First-principles data

[DFT (r2SCAN)] La4RuIr (space group Cmmm): electric field gradient Vzz at Ir = 8.65 ×10²¹ V/m², iridium electric field gradient (EFG) asymmetry parameter = 0.04